With transition-state theory on ωB97M-V//r²SCAN+rVV10, we obtain for the reaction O-SiMe3* + OH → O-SiMe2(OH)* + Me (ligand's substitution by a radical; following O-H* + SiMe3(NMe2) → O-SiMe3* + HNMe2; the grafted Si is bonded to one O of the surface) on α-cristobalite SiO2(101) terminated by 4.9 non-geminal single silanol groups per nm² (periodic surface cell, 1.63 nm²) (remark: not checked against measurements; a barrierless path may exist; other bonds change too) a log10 of the rate of crossing the barrier in s⁻¹ (from the gas at 1 Torr, per free site, 100 °C) of 0.1, a log10 of the rate of crossing the barrier in s⁻¹ (from the gas at 1 Torr, per free site, 200 °C) of 0.6, a log10 of the rate of crossing the barrier in s⁻¹ (from the gas at 1 Torr, per free site, 300 °C) of 1.0 and a log10 of the rate of crossing the barrier in s⁻¹ (from the gas at 1 Torr, per free site, 400 °C) of 1.3.

With ωB97M-V//r²SCAN+rVV10, we obtain for MoCl5 on hydroxyl-covered rutile SnO2 (110) with μ1-OH and bridging OH densities of 4.7 and 4.7 nm⁻², respectively (molecularly adsorbed at 0.78 per nm²) (remark: not checked against measurements; depends on the slab's thickness) an adsorption energy (negative if bound) of -1.31 eV.

With RPBE on r²SCAN geometries, we obtain for interstitial molybdenum diffusion in titanium diboride (#191) (remark: not checked against measurements) a migration barrier (within the (001) plane) of 0.76 eV, a migration barrier (in all three dimensions) of 1.68 eV, an energy of the true interstitial above the lowest form, where it takes a host atom's site of 0.08 eV and a migration barrier as a true interstitial, never resting on a host atom's site of 0.69 eV.

Calculations on a freestanding 1.27-nm-thick (100)-oriented thin film of cobalt monoaluminide (#221) (thickness 9 atomic layers, two Al-terminated surfaces, T = 300 K, I ∥ [010]) with RPBE on rescaled PBEsol geometries (remark: not checked against measurements) yield a ballistic conductance per width of 9.77 G₀/nm, a ballistic conductance per cross-sectional area of 0.586 ×10¹⁵ S/m², a ratio to the bulk's ballistic conductance per area of 1.25, a ratio to the bulk's conductivity (at the same constant relaxation time) of 1.35 and a share of the ballistic conductance in the majority spin channel of 77 %.

Calculations on an individual Al adatom on a bare (100)-oriented cubic TaN substrate with structural distortion with RPBE (remark: the same calculation in r2SCAN+rVV10 missed its lab check on metal adatoms; a soft, vacancy-free slab, unlike the real crystal) yield an adsorption energy from the free atom (negative if bound) of -2.616 eV.

With PBEsol on r²SCAN geometries, we obtain for an interstitial titanium atom (Ti_i) in tungsten mononitride (#221) (remark: not checked against measurements) a solution energy (against bulk Ti) of -2.82 eV.

Calculations on H2S adsorbed on diamond(111), with one H on each top C atom (coverage 1.14 per nm², intact) with r²SCAN+rVV10 yield a net Bader charge on the adsorbate of -0.01 e and a vacuum level shift on adsorption of -0.14 eV.

With ωB97X-D3(BJ), we obtain for the transition state of the gas-phase reaction Si(CH3)2(N(CH3)2)2 + Si(OH)(NH2)3 → Si(CH3)2(N(CH3)2)(OSi(NH2)3) + HN(CH3)2 (singlet path; second reactant: a molecular model of a silanol on nitride; surface modeled: silicon nitride) a Si-N distance (breaking bond) of 1.90 Å, a Si-N Mayer bond order (breaking bond) of 0.73, a H-O distance (breaking bond) of 1.56 Å, a H-O Mayer bond order (breaking bond) of 0.18, a Si-O distance (forming bond) of 2.35 Å and a Si-O Mayer bond order (forming bond) of 0.30.

Calculations on HfO2 (Pca2₁) ((011) film, εxx = εyy = -3%, lowest unconstrained switching pathway found, 32 f.u. switched) with DFT (LDA) (remark: not checked against measurements; the path passes a structure below both polar states) yield a switching barrier of 17.5 meV per formula unit.

Calculations on a Ga atom (bonded to 4 O; 3.72 Å from the defect) at an O vacancy holding one H (charge +1; as H on metal; the missing O was bonded to 3 Ga; nearest metals Ga at 1.8 Å, Ga at 2.0 Å, Ga at 2.2 Å, Ga at 3.1 Å and Zn at 3.1 Å) in a-In–Ga–Zn–O with cation ratio In:Ga:Zn = 1:4:1 with DFT-r2SCAN (remark: such values missed their lab check; a learned potential made the glass; the sign means little, as η is near 1) yield a quadrupole coupling C_Q of ⁷¹Ga of -26.7 MHz and a field-gradient asymmetry η of 0.92.

Calculations on XeF2 on a (2×2)-O overlayer at fcc hollows on Ir(111), θ_O = 1/4 ML (molecularly adsorbed at 0.98 per nm²) with r²SCAN+rVV10 (remark: at best metastable, as a reacted form is lower in r2SCAN+rVV10) yield a deformation energy of the surface of 0.00 eV, a deformation energy of the adsorbate of 0.00 eV, an interaction energy of the deformed adsorbate and surface of -0.47 eV, a nonlocal dispersion term of the adsorption energy of -0.33 eV, a zero-point energy change on adsorption of 0.01 eV and a highest harmonic wavenumber of the adsorbate of 531 cm-1.

Calculations on dissociative electron capture by gaseous Sn(OH)2 to form the Sn(OH)⁻ anion and neutral OH with B2GP-PLYP-D3(BJ)//ωB97X-D3(BJ) (remark: not checked against measurements) yield a thermochemical threshold energy at 0 K of 3.31 eV.

Calculations on O-vacancy defect in amorphous Ga2O3 (O site coordinated to 3 Ga, mean of 26 sites) with DFT-HSE06 (remark: a learned potential made the glass; not checked against measurements; the RPA puts such levels lower in energy) yield a transition level below conduction band (+2/0) of 0.59 eV and a transition level below conduction band (+2/0, after any downhill hop at each charge) of 0.34 eV.

With B2GP-PLYP-D3(BJ)//ωB97X-D3(BJ), we obtain for the gas-phase dissociative ionization e⁻ + SiBrI → SiBr⁺ + I + 2 e⁻ (remark: not checked against measurements) a thermochemical threshold energy at 0 K of 10.12 eV.

With ωB97M-V/SMD//B3LYP-D4, we obtain for hydrolysis of the Ge–Te bond in the GeTe cluster model GeH2(OH)-TeGeH3 by H2O in aqueous solution (extra explicit H2O: 3, medium: pure water, mechanism: direct with no adduct) (remark: this method missed its lab check; the change with temperature is unreliable) a Gibbs energy barrier at 80 °C (largest rise from the reactants or any minimum reached first) of 77.2 kJ/mol, a log10 of the Eyring rate per bond in s⁻¹ (80 °C, in pure water) of 1.4, a Gibbs energy barrier at 160 °C (largest rise from the reactants or any minimum reached first) of 91.3 kJ/mol and a log10 of the Eyring rate per bond in s⁻¹ (160 °C, in pure water) of 1.9.

Calculations on the reaction Ru(acac)2(CO)2* → Ru(CH3C(O)CC(CH3)O)(acac)(CO)2* + H* on Al-terminated RuAl(100) (acac: acetylacetonate) with harmonic transition-state theory on rev-vdW-DF2 (remark: this method missed its lab check on barriers; a bond is so stretched that an adsorbate may be little more than its pieces) yield a log10 of the backward rate constant in s⁻¹ (300 °C, per site at unit coverages) of -3.8.

With scalar-relativistic r²SCAN, we obtain for the isolated neutral Ti–Mn diatomic system (most stable electronic state found) a highest occupied orbital energy (1.1 Å apart) of -3.09 eV, a highest occupied orbital energy (1.2 Å apart) of -3.15 eV, a highest occupied orbital energy (1.3 Å apart) of -3.29 eV, a highest occupied orbital energy (1.4 Å apart) of -3.47 eV, a highest occupied orbital energy (1.5 Å apart) of -3.10 eV and a highest occupied orbital energy (1.6 Å apart) of -4.00 eV.

Calculations on a freestanding 1.78-nm-thick (110)-oriented thin film of molybdenum (#229) (8-atomic-layer slab, ordered F adsorption on the top side at a coverage of 7.1 × 10¹⁴ atoms/cm², conduction along [001] at 300 K) with PBEsol on rescaled r²SCAN geometries (remark: not checked against measurements) yield a ballistic conductance per width of 25.2 G₀/nm, a ballistic conductance per cross-sectional area of 1.10 ×10¹⁵ S/m², a ratio to the bulk's ballistic conductance per area of 0.841, a ratio to the bulk's conductivity (at the same constant relaxation time) of 0.661 and a ratio to the clean film's ballistic conductance (along the same crystal direction) of 0.783.

Calculations on the gas-phase ligand exchange WOCl4 + SiH2I2 → WOCl3I + SiH2ClI with PW6B95-D3(BJ)//ωB97X-D3(BJ) (remark: not checked against measurements) yield an activation enthalpy at 298 K (from separated reactants, singlet path) of 62.8 kJ/mol.

Calculations on a bilayer of GaSe-type In2SSe (S-In-In-Se from the bottom) on InSe sliding from AbbA BccB to AbbA CaaC stacking (stacking order: bottom → top, anions: uppercase, in-plane lattices: strained to match) with DFT (LDA) (remark: not checked against measurements; the LDA lacks long-range dispersion) yield an interlayer binding energy (in AbbA BccB stacking) of 10.10 meV/Å².

Calculations on the fourth transition state in the aqueous cleavage of the Si-O bond of SiF2-O in the ring SiF2O(SiH2O)4 (a cluster model of SiO2) by F⁻ (3 further explicit waters, etchant at 1 mol/L, associative path; at this point: Si-O breaks) with ωB97M-V/SMD//B3LYP-D4 yield a Si-O Wiberg bond order (bond to the leaving group) of 0.04, an intrinsic atomic orbital charge on the central Si of 1.98 e and an intrinsic atomic orbital charge on the leaving O of -0.91 e.

Calculations on a free-standing ZrO2 slab (parent phase: tetragonal P42/nmc, orientation: (100), cation layers: 8) (Miller indices referred to a 3.6 × 3.6 × 5.2 Å cell, 1 HCl adsorbed per 37 Å² surface cell on each side) with r²SCAN+rVV10 (remark: the same calculation in HSE06 missed its lab check; sensitive to the arrangement of H; the k-mesh can miss a band edge) yield an ionisation energy (from the bulk band edge, mean of both faces) of 8.19 eV.

With DFT-r2SCAN, we obtain for an O atom (bonded to 2 Ga and 1 Zn; 3.66 Å from the defect) at interstitial H (charge -1; as a hydroxyl; nearest metals Zn at 2.4 Å, Ga at 2.5 Å, Ga at 2.7 Å, Zn at 2.9 Å and Zn at 2.9 Å) in amorphous InGaZnO4 (remark: such values missed their lab check; a learned potential made the glass; it may ionize in a larger cell; metals trap two of the electrons, and in HSE06 such forms are almost never as stable as charge +1) a quadrupole coupling C_Q of ¹⁷O of 5.61 MHz and a field-gradient asymmetry η of 0.44.

Calculations on SiH2I2 on the mixed cobalt/silicon-terminated CoSi2 (110) surface with rev-vdW-DF2 (remark: this method missed its lab check on binding energies) yield a harmonic free energy of adsorption at 10 Pa (200 °C) of 0.34 eV, a harmonic free energy of adsorption at 10 Pa (300 °C) of 0.60 eV and a harmonic free energy of adsorption at 10 Pa (400 °C) of 0.85 eV.

With BEEF-vdW + harmonic transition-state theory on rescaled rev-vdW-DF2 geometries and vibrations, we obtain for inward diffusion of H at the Ni-terminated δ-Ni2Si(100) surface (axes b < a < c, 1.9 H atoms/nm², from its most stable site on the surface to that up to 2.15 Å deep, no tunneling) (remark: not checked against measurements) a log10 of the rate constant in s⁻¹ (200 °C) of 1.8, a log10 of the rate constant in s⁻¹ (300 °C) of 3.8 and a log10 of the rate constant in s⁻¹ (400 °C) of 5.1.

Calculations on an F atom (bonded to C, and to W of the surface) of intact adsorbed hexafluoroacetylacetone (enol) on adsorbate-free W(110) (surface concentration Γ = 0.88 nm⁻²) with r²SCAN ΔSCF on r²SCAN+rVV10 geometries (remark: its lab check passed, but had no case like this) yield a core-level F 1s binding energy (from the Fermi level, calibrated to one measured line) of 687.32 eV.

With HSE06 on r²SCAN geometries, we obtain for interstitial H (charge 0; with a neutral H atom or a hole on O) in In-Zn-O in the amorphous phase (In:Zn at. ratio 2:1) (remark: not checked against measurements; a learned potential made the glass; such forms are almost never the stable ones; most sites ionize in HSE06) a standard deviation of the whole ESR pattern from In, Ga and H hyperfine splittings (mean over 4 sites) of 23.5 mT, a standard deviation of the whole ESR pattern from In, Ga and H hyperfine splittings (lowest of 4 sites) of 18.5 mT, a standard deviation of the whole ESR pattern from In, Ga and H hyperfine splittings (highest of 4 sites) of 33.5 mT and a scatter (1σ) of the standard deviation of the whole ESR pattern from In, Ga and H hyperfine splittings (over 4 sites) of 6.9 mT.

With DFT-r2SCAN, we obtain for O vacancy in the vicinity of the a-InGa3Zn2O8/a-HfO2 interface (6.3 Å into the amorphous InGa3Zn2O8 from interface 1, total charge +1, reaction: H in the O vacancy → the vacancy + H on a nearby anion) (remark: one path at one site in one model; the products have a lower arrangement; not checked against measurements) a reverse barrier of 0.96 eV and a reaction energy (final less initial state) of 0.11 eV.

With B2GP-PLYP-D3(BJ)//ωB97X-D3(BJ), we obtain for the gas-phase dissociative electron attachment e⁻ + SnH(OMe)3 → Sn(OMe)3⁻ + H (remark: not checked against measurements) a thermochemical threshold energy at 0 K of -0.18 eV.

With ωB97X-D3(BJ), we obtain for the reactant complex of the gas-phase reaction HfI4 + Si(OH)3(Si(OH)3) → Hf(Si(OH)3)I3 + SiI(OH)3 (singlet; second reactant: a molecular model of an oxygen vacancy, which is an Si-Si bond; surface modeled: silica) a Hf-I distance (bond that the reaction breaks) of 2.81 Å, a Hf-I Mayer bond order (bond that the reaction breaks) of 0.81, a Si-Si distance (bond that the reaction breaks) of 2.32 Å, a Si-Si Mayer bond order (bond that the reaction breaks) of 0.89, a Hf-Si distance (bond that the reaction forms) of 3.57 Å and a Hf-Si Mayer bond order (bond that the reaction forms) of 0.00.

Calculations on the aqueous cleavage of the B-O bond of [B(OH)3-OH]⁻ by H2O2 (keeping its O-O bond) (3 further explicit waters, etchant at 1 mol/L, dissociative path) with LC-ωPBE-D3(BJ)/SMD//B3LYP-D4 (remark: this method missed its lab check) yield a Gibbs energy barrier at 25 °C (largest rise from the reactants or any minimum reached first) of 57.0 kJ/mol and a log10 of the Eyring rate per bond in s⁻¹ (25 °C, 1 mol/L of etchant) of 2.8.

Calculations on the surface reaction CH3CH2C_ads → CH3CHC_ads + H_ads on single-crystal Rh(211) with harmonic transition-state theory on r²SCAN+rVV10//rev-vdW-DF2 (remark: the same calculation in rev-vdW-DF2 missed its lab check on barriers; the slab's lower magnetic state isn't used) yield a log10 of the forward rate constant in s⁻¹ (200 °C) of 8.0, a log10 of the forward rate constant in s⁻¹ (300 °C) of 8.8, a log10 of the forward rate constant in s⁻¹ (400 °C) of 9.4 and a log10 of the backward rate constant in s⁻¹ (300 °C, per site at unit coverages) of 5.5.